Relaxed structures from a DFT study of the solute Cu on the (111) surface of Ir (Fm-3m); unreconstructed, with the B step (close-packed, with a triangular microfacet), on the vicinal (332) surface with terraces 12.5 Å wide, one Cu per 8.1 Å of step

They can include metastable forms, forms that only their symmetry keeps from distorting, and reference structures, such as a clean host or a free molecule. Many lattices were held, and may come from another functional.

A slab (1 Cu and 80 Ir atoms), relaxed in PBEsol with the first 39 atoms held:
81
Lattice="8.1361 0 0 0 12.7206 0 0 0 24.6" pbc="T T F"
Ir 1.356 8.095 5.485
Ir 4.068 8.095 5.485
Ir 6.78 8.095 5.485
Ir 0 10.408 5.894
Ir 2.712 10.408 5.894
Ir 5.424 10.408 5.894
Ir 1.356 0 6.303
Ir 4.068 0 6.303
Ir 6.78 0 6.303
Ir 0 2.313 6.711
Ir 2.712 2.313 6.711
Ir 5.424 2.313 6.711
Ir 1.356 4.626 7.12
Ir 4.068 4.626 7.12
Ir 6.78 4.626 7.12
Ir 0 6.939 7.529
Ir 2.712 6.939 7.529
Ir 5.424 6.939 7.529
Ir 1.356 9.251 7.938
Ir 4.068 9.251 7.938
Ir 6.78 9.251 7.938
Ir 0 11.564 8.347
Ir 2.712 11.564 8.347
Ir 5.424 11.564 8.347
Ir 1.356 1.156 8.756
Ir 4.068 1.156 8.756
Ir 6.78 1.156 8.756
Ir 0 3.469 9.165
Ir 2.712 3.469 9.165
Ir 5.424 3.469 9.165
Ir 1.356 5.782 9.573
Ir 4.068 5.782 9.573
Ir 6.78 5.782 9.573
Ir 0 8.095 9.982
Ir 2.712 8.095 9.982
Ir 5.424 8.095 9.982
Ir 1.356 10.408 10.391
Ir 4.068 10.408 10.391
Ir 6.78 10.408 10.391
Ir 0 12.716 10.778
Ir 2.714 12.718 10.776
Ir 5.422 12.718 10.776
Ir 1.356 2.313 11.197
Ir 4.068 2.315 11.208
Ir 6.781 2.313 11.197
Ir 0 4.616 11.627
Ir 2.712 4.609 11.618
Ir 5.424 4.609 11.618
Ir 1.356 6.904 12.025
Ir 4.068 6.906 12.026
Ir 6.78 6.904 12.025
Ir 0 9.248 12.415
Ir 2.705 9.241 12.422
Ir 5.431 9.241 12.422
Ir 1.339 11.544 12.827
Ir 6.797 11.544 12.827
Ir 4.068 11.565 12.813
Ir 0 1.112 13.209
Ir 2.714 1.123 13.202
Ir 5.422 1.123 13.202
Ir 1.358 3.444 13.619
Ir 6.778 3.444 13.619
Ir 4.068 3.472 13.625
Ir 2.704 5.833 14.145
Ir 5.432 5.833 14.145
Ir 0 5.842 14.154
Ir 1.363 8.122 14.416
Ir 4.068 8.118 14.432
Ir 6.773 8.122 14.416
Ir 2.742 10.406 14.809
Ir 5.394 10.406 14.809
Cu 0 10.39 14.897
Ir 1.358 0.001 15.214
Ir 6.778 0.001 15.214
Ir 4.068 12.716 15.217
Ir 0 2.263 15.621
Ir 2.699 2.261 15.617
Ir 5.437 2.261 15.617
Ir 1.356 4.492 15.975
Ir 4.068 4.479 15.985
Ir 6.781 4.492 15.975

A slab (1 Cu and 80 Ir atoms), relaxed in PBEsol with the first 39 atoms held:
81
Lattice="8.1361 0 0 0 12.7206 0 0 0 24.6" pbc="T T F"
Ir 1.356 8.095 5.485
Ir 4.068 8.095 5.485
Ir 6.78 8.095 5.485
Ir 0 10.408 5.894
Ir 2.712 10.408 5.894
Ir 5.424 10.408 5.894
Ir 1.356 0 6.303
Ir 4.068 0 6.303
Ir 6.78 0 6.303
Ir 0 2.313 6.711
Ir 2.712 2.313 6.711
Ir 5.424 2.313 6.711
Ir 1.356 4.626 7.12
Ir 4.068 4.626 7.12
Ir 6.78 4.626 7.12
Ir 0 6.939 7.529
Ir 2.712 6.939 7.529
Ir 5.424 6.939 7.529
Ir 1.356 9.251 7.938
Ir 4.068 9.251 7.938
Ir 6.78 9.251 7.938
Ir 0 11.564 8.347
Ir 2.712 11.564 8.347
Ir 5.424 11.564 8.347
Ir 1.356 1.156 8.756
Ir 4.068 1.156 8.756
Ir 6.78 1.156 8.756
Ir 0 3.469 9.165
Ir 2.712 3.469 9.165
Ir 5.424 3.469 9.165
Ir 1.356 5.782 9.573
Ir 4.068 5.782 9.573
Ir 6.78 5.782 9.573
Ir 0 8.095 9.982
Ir 2.712 8.095 9.982
Ir 5.424 8.095 9.982
Ir 1.356 10.408 10.391
Ir 4.068 10.408 10.391
Ir 6.78 10.408 10.391
Ir 0 12.717 10.776
Ir 2.713 12.714 10.777
Ir 5.423 12.714 10.777
Ir 1.356 2.314 11.195
Ir 4.068 2.319 11.198
Ir 6.78 2.314 11.195
Ir 0 4.611 11.631
Ir 2.707 4.619 11.631
Ir 5.43 4.619 11.631
Ir 1.358 6.9 12.032
Ir 4.068 6.906 12.024
Ir 6.778 6.9 12.032
Ir 0 9.22 12.422
Ir 2.716 9.235 12.411
Ir 5.42 9.235 12.411
Ir 1.355 11.553 12.822
Ir 4.068 11.567 12.827
Ir 6.781 11.553 12.822
Ir 0 1.117 13.197
Ir 2.711 1.13 13.207
Ir 5.425 1.13 13.207
Ir 1.353 3.446 13.616
Ir 4.068 3.438 13.632
Ir 6.783 3.446 13.616
Cu 0 5.874 14.143
Ir 2.734 5.828 14.153
Ir 5.402 5.828 14.153
Ir 1.364 8.142 14.424
Ir 4.068 8.123 14.42
Ir 6.773 8.142 14.424
Ir 0 10.396 14.824
Ir 2.703 10.401 14.818
Ir 5.433 10.401 14.818
Ir 1.361 12.717 15.221
Ir 4.068 12.705 15.221
Ir 6.775 12.717 15.221
Ir 0 2.263 15.601
Ir 2.699 2.274 15.629
Ir 5.437 2.274 15.629
Ir 1.329 4.498 15.946
Ir 6.807 4.498 15.946
Ir 4.068 4.498 15.983

A slab (1 Cu and 80 Ir atoms), relaxed in PBEsol with the first 39 atoms held:
81
Lattice="8.1361 0 0 0 12.7206 0 0 0 24.6" pbc="T T F"
Ir 1.356 8.095 5.485
Ir 4.068 8.095 5.485
Ir 6.78 8.095 5.485
Ir 0 10.408 5.894
Ir 2.712 10.408 5.894
Ir 5.424 10.408 5.894
Ir 1.356 0 6.303
Ir 4.068 0 6.303
Ir 6.78 0 6.303
Ir 0 2.313 6.711
Ir 2.712 2.313 6.711
Ir 5.424 2.313 6.711
Ir 1.356 4.626 7.12
Ir 4.068 4.626 7.12
Ir 6.78 4.626 7.12
Ir 0 6.939 7.529
Ir 2.712 6.939 7.529
Ir 5.424 6.939 7.529
Ir 1.356 9.251 7.938
Ir 4.068 9.251 7.938
Ir 6.78 9.251 7.938
Ir 0 11.564 8.347
Ir 2.712 11.564 8.347
Ir 5.424 11.564 8.347
Ir 1.356 1.156 8.756
Ir 4.068 1.156 8.756
Ir 6.78 1.156 8.756
Ir 0 3.469 9.165
Ir 2.712 3.469 9.165
Ir 5.424 3.469 9.165
Ir 1.356 5.782 9.573
Ir 4.068 5.782 9.573
Ir 6.78 5.782 9.573
Ir 0 8.095 9.982
Ir 2.712 8.095 9.982
Ir 5.424 8.095 9.982
Ir 1.356 10.408 10.391
Ir 4.068 10.408 10.391
Ir 6.78 10.408 10.391
Ir 2.713 12.714 10.78
Ir 5.424 12.716 10.777
Ir 8.135 12.714 10.78
Ir 1.356 2.309 11.19
Ir 4.066 2.314 11.198
Ir 6.782 2.314 11.198
Ir 2.715 4.61 11.622
Ir 5.424 4.616 11.625
Ir 8.133 4.61 11.622
Ir 1.356 6.902 12.026
Ir 4.068 6.905 12.031
Ir 6.78 6.905 12.031
Ir 0 9.235 12.42
Ir 2.712 9.235 12.42
Ir 5.424 9.234 12.421
Ir 4.068 11.549 12.821
Ir 6.781 11.549 12.821
Ir 1.356 11.558 12.83
Ir 0.002 1.128 13.207
Ir 2.71 1.128 13.207
Ir 5.424 1.118 13.203
Ir 4.058 3.445 13.622
Ir 6.79 3.445 13.622
Ir 1.356 3.458 13.627
Ir 0.003 5.807 14.122
Ir 2.709 5.807 14.122
Ir 5.424 5.847 14.151
Ir 1.356 8.105 14.422
Ir 4.064 8.125 14.431
Ir 6.784 8.125 14.431
Ir 0 10.399 14.822
Ir 2.712 10.399 14.822
Ir 5.424 10.42 14.824
Ir 1.356 0.007 15.227
Ir 4.061 0.001 15.224
Ir 6.787 0.001 15.224
Ir 2.714 2.273 15.613
Ir 5.424 2.252 15.622
Ir 8.134 2.273 15.613
Cu 1.356 4.505 15.99
Ir 4.108 4.483 15.966
Ir 6.74 4.483 15.966

A slab (1 Cu and 81 Ir atoms), relaxed in PBEsol with the first 39 atoms held:
82
Lattice="8.1361 0 0 0 12.7206 0 0 0 24.6" pbc="T T F"
Ir 1.356 8.095 5.485
Ir 4.068 8.095 5.485
Ir 6.78 8.095 5.485
Ir 0 10.408 5.894
Ir 2.712 10.408 5.894
Ir 5.424 10.408 5.894
Ir 1.356 0 6.303
Ir 4.068 0 6.303
Ir 6.78 0 6.303
Ir 0 2.313 6.711
Ir 2.712 2.313 6.711
Ir 5.424 2.313 6.711
Ir 1.356 4.626 7.12
Ir 4.068 4.626 7.12
Ir 6.78 4.626 7.12
Ir 0 6.939 7.529
Ir 2.712 6.939 7.529
Ir 5.424 6.939 7.529
Ir 1.356 9.251 7.938
Ir 4.068 9.251 7.938
Ir 6.78 9.251 7.938
Ir 0 11.564 8.347
Ir 2.712 11.564 8.347
Ir 5.424 11.564 8.347
Ir 1.356 1.156 8.756
Ir 4.068 1.156 8.756
Ir 6.78 1.156 8.756
Ir 0 3.469 9.165
Ir 2.712 3.469 9.165
Ir 5.424 3.469 9.165
Ir 1.356 5.782 9.573
Ir 4.068 5.782 9.573
Ir 6.78 5.782 9.573
Ir 0 8.095 9.982
Ir 2.712 8.095 9.982
Ir 5.424 8.095 9.982
Ir 1.356 10.408 10.391
Ir 4.068 10.408 10.391
Ir 6.78 10.408 10.391
Ir 0 12.714 10.781
Ir 2.712 12.713 10.78
Ir 5.424 12.714 10.781
Ir 1.356 2.312 11.196
Ir 4.069 2.312 11.196
Ir 6.78 2.314 11.2
Ir 2.712 4.611 11.623
Ir 5.426 4.613 11.625
Ir 8.134 4.613 11.625
Ir 1.352 6.912 12.027
Ir 4.072 6.912 12.027
Ir 6.78 6.908 12.023
Ir 0.002 9.234 12.42
Ir 2.712 9.233 12.431
Ir 5.422 9.234 12.42
Ir 6.78 11.547 12.829
Ir 1.358 11.553 12.83
Ir 4.066 11.553 12.83
Ir 2.712 1.126 13.211
Ir 5.425 1.125 13.213
Ir 8.135 1.125 13.213
Ir 1.352 3.441 13.624
Ir 4.072 3.441 13.624
Ir 6.78 3.442 13.623
Ir 2.712 5.773 14.039
Ir 5.437 5.826 14.14
Ir 8.123 5.826 14.14
Ir 6.78 8.118 14.425
Ir 1.355 8.121 14.464
Ir 4.069 8.121 14.464
Ir 0.001 10.406 14.825
Ir 2.712 10.413 14.835
Ir 5.423 10.406 14.825
Ir 1.355 0.006 15.231
Ir 4.069 0.006 15.231
Ir 6.78 12.707 15.227
Ir 0.001 2.282 15.627
Ir 2.712 2.289 15.628
Ir 5.423 2.282 15.627
Ir 1.358 4.529 15.994
Ir 4.066 4.529 15.994
Ir 6.78 4.504 15.981
Cu 2.712 6.78 16.284

A slab (1 Cu and 81 Ir atoms), relaxed in PBEsol with the first 39 atoms held:
82
Lattice="8.1361 0 0 0 12.7206 0 0 0 24.6" pbc="T T F"
Ir 1.356 8.095 5.485
Ir 4.068 8.095 5.485
Ir 6.78 8.095 5.485
Ir 0 10.408 5.894
Ir 2.712 10.408 5.894
Ir 5.424 10.408 5.894
Ir 1.356 0 6.303
Ir 4.068 0 6.303
Ir 6.78 0 6.303
Ir 0 2.313 6.711
Ir 2.712 2.313 6.711
Ir 5.424 2.313 6.711
Ir 1.356 4.626 7.12
Ir 4.068 4.626 7.12
Ir 6.78 4.626 7.12
Ir 0 6.939 7.529
Ir 2.712 6.939 7.529
Ir 5.424 6.939 7.529
Ir 1.356 9.251 7.938
Ir 4.068 9.251 7.938
Ir 6.78 9.251 7.938
Ir 0 11.564 8.347
Ir 2.712 11.564 8.347
Ir 5.424 11.564 8.347
Ir 1.356 1.156 8.756
Ir 4.068 1.156 8.756
Ir 6.78 1.156 8.756
Ir 0 3.469 9.165
Ir 2.712 3.469 9.165
Ir 5.424 3.469 9.165
Ir 1.356 5.782 9.573
Ir 4.068 5.782 9.573
Ir 6.78 5.782 9.573
Ir 0 8.095 9.982
Ir 2.712 8.095 9.982
Ir 5.424 8.095 9.982
Ir 1.356 10.408 10.391
Ir 4.068 10.408 10.391
Ir 6.78 10.408 10.391
Ir 5.424 0 10.774
Ir 2.714 12.715 10.781
Ir 8.134 12.715 10.781
Ir 1.356 2.313 11.2
Ir 4.072 2.316 11.202
Ir 6.776 2.316 11.202
Ir 0 4.611 11.624
Ir 2.712 4.611 11.624
Ir 5.424 4.611 11.624
Ir 1.356 6.907 12.032
Ir 4.069 6.902 12.028
Ir 6.779 6.902 12.028
Ir 0.002 9.238 12.42
Ir 2.71 9.238 12.42
Ir 5.424 9.234 12.416
Ir 1.356 11.548 12.841
Ir 4.065 11.551 12.828
Ir 6.783 11.551 12.828
Ir 0.004 1.119 13.21
Ir 2.708 1.119 13.21
Ir 5.424 1.115 13.215
Ir 1.356 3.444 13.622
Ir 4.068 3.443 13.623
Ir 6.78 3.443 13.623
Ir 2.714 5.821 14.146
Ir 5.424 5.825 14.147
Ir 8.134 5.821 14.146
Ir 1.356 8.109 14.424
Ir 4.067 8.106 14.423
Ir 6.781 8.106 14.423
Ir 2.758 10.378 14.836
Ir 5.424 10.4 14.823
Ir 8.09 10.378 14.836
Ir 4.072 0.001 15.23
Ir 6.776 0.001 15.23
Ir 1.356 0.038 15.253
Ir 2.72 2.28 15.625
Ir 5.424 2.279 15.627
Ir 8.128 2.28 15.625
Ir 1.356 4.501 15.981
Ir 4.067 4.5 15.984
Ir 6.781 4.5 15.984
Cu 1.356 10.843 16.837

A slab (1 Cu and 81 Ir atoms), relaxed in PBEsol with the first 39 atoms held:
82
Lattice="8.1361 0 0 0 12.7206 0 0 0 24.6" pbc="T T F"
Ir 1.356 8.095 5.485
Ir 4.068 8.095 5.485
Ir 6.78 8.095 5.485
Ir 0 10.408 5.894
Ir 2.712 10.408 5.894
Ir 5.424 10.408 5.894
Ir 1.356 0 6.303
Ir 4.068 0 6.303
Ir 6.78 0 6.303
Ir 0 2.313 6.711
Ir 2.712 2.313 6.711
Ir 5.424 2.313 6.711
Ir 1.356 4.626 7.12
Ir 4.068 4.626 7.12
Ir 6.78 4.626 7.12
Ir 0 6.939 7.529
Ir 2.712 6.939 7.529
Ir 5.424 6.939 7.529
Ir 1.356 9.251 7.938
Ir 4.068 9.251 7.938
Ir 6.78 9.251 7.938
Ir 0 11.564 8.347
Ir 2.712 11.564 8.347
Ir 5.424 11.564 8.347
Ir 1.356 1.156 8.756
Ir 4.068 1.156 8.756
Ir 6.78 1.156 8.756
Ir 0 3.469 9.165
Ir 2.712 3.469 9.165
Ir 5.424 3.469 9.165
Ir 1.356 5.782 9.573
Ir 4.068 5.782 9.573
Ir 6.78 5.782 9.573
Ir 0 8.095 9.982
Ir 2.712 8.095 9.982
Ir 5.424 8.095 9.982
Ir 1.356 10.408 10.391
Ir 4.068 10.408 10.391
Ir 6.78 10.408 10.391
Ir 0 12.715 10.78
Ir 2.715 12.717 10.779
Ir 5.421 12.717 10.779
Ir 1.359 2.314 11.201
Ir 4.068 2.324 11.193
Ir 6.777 2.314 11.201
Ir 0 4.611 11.623
Ir 2.712 4.611 11.626
Ir 5.424 4.611 11.626
Ir 1.355 6.904 12.027
Ir 4.068 6.902 12.026
Ir 6.781 6.904 12.027
Ir 0 9.239 12.423
Ir 2.712 9.237 12.42
Ir 5.424 9.237 12.42
Ir 4.068 11.549 12.83
Ir 1.352 11.553 12.831
Ir 6.784 11.553 12.831
Ir 0 1.117 13.213
Ir 2.709 1.118 13.212
Ir 5.427 1.118 13.212
Ir 1.353 3.441 13.624
Ir 4.068 3.441 13.62
Ir 6.783 3.441 13.624
Ir 0 5.821 14.143
Ir 2.713 5.826 14.148
Ir 5.423 5.826 14.148
Ir 1.36 8.11 14.422
Ir 4.068 8.112 14.424
Ir 6.776 8.11 14.422
Ir 0 10.36 14.834
Ir 2.715 10.395 14.827
Ir 5.421 10.395 14.827
Ir 1.397 0.012 15.25
Ir 6.739 0.012 15.25
Ir 4.068 12.719 15.226
Ir 0 2.279 15.629
Ir 2.715 2.282 15.623
Ir 5.421 2.282 15.623
Ir 1.356 4.502 15.981
Ir 4.068 4.501 15.983
Ir 6.781 4.502 15.981
Cu 0 11.625 16.983
